r2SCAN meta-GGA run on ilmenite cadmium metastannate finished: cell parameter a = 5.476 Å, lattice parameter c = 15.02 Å, mass density = 7.129 g/cm^3, mean nearest-neighbour distance = 2.087 Å, distance from cadmium to the closest atom in its first coordination shell = 2.229 Å, maximum distance from Cd to its first-shell neighbors = 2.463 Å; vs expt.: a = 5.453, c = 14.96 Å (ilmenite, 298 K); CdSnO3 (perovskite type, Pnma): density 7.615 g/cm³ (X-ray cell volume)
r2SCAN meta-GGA run on AgAlTe2 in Pmn21, +0.8% biaxial strain in the (100) plane finished: cell parameter a = 4.396 Å, unit cell dimension b = 8.991 Å, lattice parameter c = 6.339 Å, mass density = 5.170 g/cm^3, mean nearest-neighbour distance = 2.622 Å, distance from aluminum to the closest atom in its first coordination shell = 2.522 Å
r2SCAN meta-GGA run on titanium monoarsenide in P-6m2, No. 187 finished: cell parameter a = 3.485 Å, lattice parameter c = 3.344 Å, mass density = 5.799 g/cm^3, mean nearest-neighbour distance = 2.616 Å, distance from arsenic to the closest atom in its first coordination shell = 2.616 Å, maximum distance from As to its first-shell neighbors = 2.616 Å
r2SCAN meta-GGA run on chalcopyrite cadmium germanium diphosphide in I-42d, No. 122 finished: cell parameter a = 5.760 Å, lattice parameter c = 10.83 Å, mass density = 4.565 g/cm^3, mean nearest-neighbour distance = 2.394 Å, mean separation ⟨d⟩ between phosphorus and its 4 closest neighbors = 2.450 Å; vs expt.: a = 5.743, c = 10.774 Å (tetragonal), density 4.48 g/cm³ (chalcopyrite)
r2SCAN meta-GGA run on ScGaAl2N4 in P3m1, No. 156, pressure: 1.5 GPa finished: cell parameter a = 3.208 Å, lattice parameter c = 10.37 Å, mass density = 4.035 g/cm^3, mean nearest-neighbour distance = 1.926 Å, distance from nitrogen to the closest atom in its first coordination shell = 1.890 Å, maximum distance from N to its first-shell neighbors = 2.153 Å
r2SCAN meta-GGA run on Hf2GaBi3 in P-4m2, No. 115, pressure: 3 GPa finished: cell parameter a = 4.002 Å, lattice parameter c = 8.739 Å, mass density = 12.50 g/cm^3, mean nearest-neighbour distance = 2.956 Å, average distance from the Bi site to the atoms in its nearest-neighbour shell = 3.157 Å
r2SCAN meta-GGA run on AgCu2Sn in Amm2, No. 38 finished: cell parameter a = 4.384 Å, unit cell dimension b = 5.717 Å, lattice parameter c = 10.06 Å, mass density = 9.312 g/cm^3, mean nearest-neighbour distance = 2.693 Å
r2SCAN meta-GGA run on Sn3SiGe4 in R3m, No. 160 finished: cell parameter a = 4.223 Å, lattice parameter c = 41.90 Å, mass density = 5.193 g/cm^3, mean nearest-neighbour distance = 2.551 Å
r2SCAN meta-GGA run on PdNiGe in P4/nmm, No. 129 finished: cell parameter a = 3.610 Å, lattice parameter c = 6.214 Å, mass density = 9.752 g/cm^3, mean nearest-neighbour distance = 2.391 Å, distance from nickel to the closest atom in its first coordination shell = 2.357 Å, maximum distance from Ni to its first-shell neighbors = 2.552 Å; vs expt.: a = 3.595, c = 6.272 Å (PbFCl type, X-ray diffraction), density 9.74 g/cm³ (PbFCl type, X-ray density, X-ray diffraction)
HSE06 hybrid DFT run on CsRbPdF4 in Pmmm, No. 47 finished: cell parameter a = 3.880 Å, unit cell dimension b = 6.344 Å, lattice parameter c = 6.720 Å, mass density = 4.024 g/cm^3, mean nearest-neighbour distance = 2.270 Å
r2SCAN+D3(BJ) run on InSbTe3 in R3m finished: cell parameter a = 4.275 Å, lattice parameter c = 30.41 Å, mass density = 6.411 g/cm^3, mean nearest-neighbour distance = 2.970 Å, distance from indium to the closest atom in its first coordination shell = 2.885 Å, maximum distance from In to its first-shell neighbors = 3.118 Å
r2SCAN meta-GGA run on W2Ag2CuAl3 in P4mm, No. 99 finished: cell parameter a = 3.801 Å, lattice parameter c = 8.385 Å, mass density = 9.977 g/cm^3, mean nearest-neighbour distance = 2.688 Å